DFT results

Q: What does hybrid DFT (HSE06) give for the point defect B_i in beta-Si3N4 (remark: the guest may have taken a host atom's site)?
A: The minimum B–N interatomic distance in charge state -3 is 1.70 angstrom.